First-principles data

## MgSc3Ag4 (Im-3m, cubic)
revTPSS results
remark: doubtful: the average over energy may be far from the value at the Fermi level itself, and can even change the other way
density of electronic states g(E) within roughly 0.4 eV on either side of the Fermi level: 0.839 states/eV per atom

## HfNiSi (F-43m)
DFT-PBEsol results
unit-cell edge length a: 5.720 Å
mass per unit volume: 9.413 g cm⁻³
mean nearest-neighbour (NN) spacing: 2.477 Å
smallest interatomic separation: 2.477 Å

## ω-tungsten diboride, substitutional Ta on the W site (Ta_W), 25% Ta substitution
DFT (r2SCAN) results
unit-cell edge length a: 3.021 Å
unit-cell edge length c: 14.11 Å
avg. dopant–NN distance (10 neighbors): 2.394 Å
relative change in volume per atom: 1.559 %

## Na (Im-3m)
PBEsol+D3(BJ) results
Drude ħω_p (rms average over x, y and z): 6.321 eV
directionally averaged resistivity–mean free path product: 13.05 10⁻¹⁶ Ω m²
measured: plasma energy 5.91 eV (from optical plasma edge, core polarisation neglected)

## TiMoN2 (10-10) surface (P-3m1, trigonal), t_film = 9.8 Å
DFT-PBEsol results
E_vac − E_F: 4.27 eV

## Na2CdPb (F-43m), (110) surface, 5.3 Å film
DFT-PBE results
mean nearest-neighbour (NN) spacing: 3.108 Å
distance between the top and bottom atomic planes of the slab: 3.329 Å
smallest interatomic separation: 2.999 Å

## Cu3Ni (Pm-3m, cubic), substitutional Mn on the Cu site (Mn_Cu), 4.17% Mn substitution
WC results
density of electronic states g(E) within roughly 0.4 eV on either side of the Fermi level: 0.497 states/eV per atom
DOS spin polarization near E_F: -5.74 %
net spin magnetic moment per cell: 4.488 Bohr magnetons
maximum atom-resolved spin moment: 3.361 Bohr magnetons

## WSTe (R3m, rhombohedral), atomically thin sheet, 1L nanosheet
DFT (LDA) results
remark: doubtful
CBM depth below vacuum: 3.33 eV

## orthorhombic germanium(II) selenide, neutral Ge-on-Se antisite defect (Ge_Se), supercell size: 32 atoms, chemical potential limit: Se-rich
DFT (LDA) results
remark: doubtful: it includes the strain energy of another functional's geometry
E_form: 2.39 eV

## ordered In0.5Ga0.5Te (R-3m, rhombohedral)
PET-OMat-S (machine-learned potential) results
ΔE_f: -0.25 eV per atom

## InGa2P3 (110) surface (Cmc21, orthorhombic), t_film = 7.8 Å
PBEsol+D3 results
ionization potential: 5.40 eV

## 2H-vanadium(IV) telluride, atomically thin sheet, 1L nanosheet
rev-vdW-DF2 results
CBM depth below vacuum: 5.13 eV